DFT results

1. HIrS2 in R3m, no. 160: DFT (r2SCAN) lattice constant a 3.627 Å, lattice constant c 17.62 Å, density 6.383 g/cm³, mean distance to the nearest neighbour 1.838 Å
2. Ba2CaMgZn2Se6 in C2/m: DFT (PBEsol) lowest optical phonon at the zone centre (negative if imaginary) 44.50 cm⁻¹, mean electronic relative permittivity 6.458, long-wavelength refractive index (mean over directions) 2.541
3. ZnScGaS3Te in P1, no. 1: MACE-MPA-0+D3(BJ) (machine-learned potential) shear modulus (Hill average) 12.23 GPa, Young's modulus (Hill average) 33.21 GPa, highest zone-centre vibration of the computed cell 339.6 cm⁻¹, Poisson's ratio (Hill average) 0.357, longitudinal speed of sound in a polycrystal 3.759 km/s, transverse speed of sound in a polycrystal 1.771 km/s
4. AgCu in Pm-3m, no. 221: DFT (LDA) (remark: without LO-TO splitting) highest zone-center phonon frequency 208 cm-1
5. 1T-MnSe2: MS-PBEl net magnetic moment 1.01 μB/atom; vs lab value: MnSe2 (P-3m1): saturation moment per atom = 1.3 μB (monolayer, film, approximate, MBE-grown on GaSe-seeded GaAs)
6. ZrTaNb2 in Fm-3m: DFT (PBEsol) volume 18.4 Å³/atom
7. rock salt ZrN, +1.5% biaxial strain in the (111) plane: DFT (r2SCAN) lattice constant a 4.613 Å, density 7.126 g/cm³, mean distance to the nearest neighbour 2.306 Å, shortest distance from N to its first shell of neighbours 2.306 Å, longest distance from N to its first shell of neighbours 2.306 Å, strain normal to the (111) plane -1.299 %; vs lab value: unstrained ZrN (NaCl type, Fm-3m): a = 4.56 Å; unstrained ZrN (fcc, Fm-3m): density = 7.09 g/cm³
8. Sr5Ga in P4/mmm, no. 123: hybrid DFT (HSE06) density of states within about 0.2 eV of the Fermi level 0.771 states/eV per atom